Calculated properties

r²SCAN+SOC run on Lu3YSb2Se2 (space group Cm, #8) finished: DOS near EF (about ±0.2 eV) = 0.379 states/eV per atom
HSEsol run on ZnAgCaSi2 (space group I-4m2, #119), -1.5% (001) biaxial strain finished: DOS near EF (about ±0.2 eV) = 0.147 states/eV per atom, strain energy Es = 4.245 meV per atom, mean biaxial stress (tension positive) = -2.665 GPa